DFT results

Within WC, CaPt3Al2 (P6/mmm) is found to have a calculated energy band gap of 0.00 eV.